Q: What does LAK on r2SCAN geometries give for a Zn atom (bonded to 5 O at 1.95 to 2.30 Å) in amorphous ternary oxide containing indium and zinc in a mole ratio of 1 to 2 (defect-free, quenched sample 2) (remark: such values missed their lab check; a learned potential made the glass)?
A: The zinc-67 quadrupolar coupling C_Q is 16.1 MHz.

Q: What does HSE06 give for interstitial H in amorphous Ga-Zn oxide (Ga:Zn = 1:2) (156-atom sample no. 6, Fermi level at the conduction band minimum, against ½H2) (remark: a learned potential made the glass; not checked against measurements; includes a lasting rearrangement of the glass)?
A: The formation energy of the charge -1 defect at its most stable site as an OH group with two electrons trapped alongside is 0.02 eV.

Task: estimate the r2SCAN result for tetragonal P42/nmc ZrO2 (clamped to the polar phase's (001) plane at +2% biaxial strain, in its own lowest orientation) (remark: not checked against measurements; the tetragonal cell is distorted, and is tetragonal only on average).
Answer: smallest of the three pseudocubic lattice parameters 5.155 Å, intermediate pseudocubic lattice constant 5.173 Å and longest pseudocubic lattice constant 5.392 Å

Task: estimate the r2SCAN+rVV10 result for a 180°-twisted SnS2 bilayer with AbC AcB stacking (at -2% biaxial strain, sites lettered from the bottom, anions in capitals) (remark: not checked against measurements).
Answer: interlayer distance between facing atomic planes 3.103 Å, electrostatic potential difference (vacuum above minus vacuum below) 2.1 mV, interlayer shear mode (SM) frequency for rigid layers 17.8 cm⁻¹, rigid-layer compressional mode frequency 31.8 cm⁻¹, avg. ESP at upper-layer atoms minus avg. ESP at lower-layer atoms 2.7 mV and transferred electron density Δn (bottom layer → top layer) -0.06 ×10¹² cm⁻²

Task: estimate the r2SCAN+rVV10 result for one He atom in hydrogenated amorphous silicon nitride (SiN:H) with 20% H (modelled as Si44N62H26) (at one cell's bottleneck, in a ring of 6 Si and 6 N atoms, centred 1.3 Å from the nearest atom of the undisturbed glass, closest contact He to H 1.67 Å) (remark: not checked against measurements; the glass is a bond-switching model).
Answer: gas permeation barrier, taken as the maximum insertion energy along the easiest path through the glass with respect to the free gas 1.15 eV, energy barrier for diffusion along the easiest path through the glass (highest point minus lowest-energy site) 1.19 eV and ZPE-corrected minus uncorrected permeation barrier 0.07 eV

Task: estimate the r2SCAN result for an N vacancy near the interface of amorphous Al2O3 on amorphous Si3N4 (0.2 Å into the amorphous Si3N4 from interface 2, at a site bonded to 2 Al + 2 Si) (remark: one site in one model; the defect moves or rebonds away from this site; includes a wider rearrangement of the stack; the same calculation in HSE06 missed its lab check).
Answer: effective correlation energy U for defect charge q = +1 0.75 eV

Task: estimate the ωB97X-D3(BJ) result for the gas-phase ligand exchange MoBr4 + AlH(CH3)2 → MoHBr3 + Al(CH3)2Br.
Answer: Mo-H bond length in the first product (bond formed by the reaction) 1.65 Å, Mayer bond order (MBO) of the newly formed Mo–H bond in the first product 0.97, Hirshfeld charge of Mo in the first product 0.47 e, Al–Br internuclear separation for the new bond in the second-listed product 2.27 Å, MBO of the newly formed Al–Br bond in product 2 1.12 and Hirshfeld charge on Al in the second product 0.55 e

Task: estimate the PBE0-D3(BJ)//ωB97X-D3(BJ) result for cleavage of the BBr2–I bond in gas-phase BBr2I (remark: not checked against measurements).
Answer: bond dissociation energy (BDE) at 0 K 3.38 eV

Task: estimate the optB88-vdW//rev-vdW-DF2 result for fluorine transfer from adsorbed SiF2I2 to the Si-terminated (10-11) surface of hexagonal MoSi2 to form adsorbed SiFI2 (remark: the same calculation in rev-vdW-DF2 missed its lab check).
Answer: activation energy (Ea) relative to the adsorbed reactant state 0.85 eV and energy of the activated complex relative to the reactant in the gas phase 0.19 eV

Task: estimate the r2SCAN result for wurtzite AlN with Fe on 16.7% of the cation sites (stress-free, one quasi-random Al40Fe8N48 cell, single domain) (remark: the same calculation in r2SCAN+rVV10 missed its lab check; an electronic state is unsure).
Answer: piezoelectric modulus d33 5.2 pm/V, piezoelectric modulus d31 -2.2 pm/V, piezoelectric modulus d15 -2.2 pm/V and d33,f (clamped film, along c) 3.77 pm/V

Q: What does PBEsol ΔSCF on r2SCAN+rVV10 geometries give for an F atom (bonded to Mo; one of 2 alike) of intact adsorbed MoF6 on bare Mo(110) (coverage 0.89 per nm²) (remark: not checked against measurements; at best metastable, as a reacted form is lower; a charge-transfer final state, so the main line may lie higher)?
A: The ΔBE(F 1s) vs. F bonded to Mo in MoF6(g) (adsorbate-free surface work function Φ added) is -4.28 eV.

Task: estimate the r2SCAN result for Hf5Ir3 (P63/mcm) (r2SCAN structure).
Answer: ballistic-limit conductance per cross-sectional area, current crossing the (0001) plane 0.445 ×10¹⁵ S/m², ballistic-limit conductance per cross-sectional area, current crossing the (10-10) plane 0.275 ×10¹⁵ S/m², ballistic-limit conductance per cross-sectional area, current crossing the (11-20) plane 0.274 ×10¹⁵ S/m² and ballistic-limit conductance per cross-sectional area, current crossing the (10-11) plane 0.409 ×10¹⁵ S/m²